Calculated properties

[MS2] monoclinic Ag1 Al2 Cu1 S3 Te1 (Cm): calculated smallest direct gap = 1.312 eV
[WC] LaAgF4 (P4/mmm): calculated smallest direct gap = 2.677 eV
[GW (G₀W₀@r²SCAN)] Ca3ZnO4 (Amm2): calculated smallest direct gap = 4.242 eV, median energy of the optical transitions = 10.03 eV
[HSE06] hemusite (Cu6SnMoS8), at 6 GPa: calculated smallest direct gap = 1.992 eV, hole mass (harmonic mean over directions) = 0.539 m_e
[WC] La3NbO7 (Cmcm), +2.4% uniaxial strain along [010]: calculated smallest direct gap = 3.173 eV
[r²SCAN0] rhombohedral ordered W0.5Mo0.5O3 (R3m), under biaxial strain of -1.5% in the (0001) plane: calculated smallest direct gap = 4.319 eV
[HSE12s] monoclinic Bi1 Br1 Cl1 O4 Sb1 Sr2 (Pm), at 8 GPa: calculated smallest direct gap = 4.814 eV
[HSE06] rhombohedral Al3 Ga2 N1 P4 (R3m): calculated smallest direct gap = 1.125 eV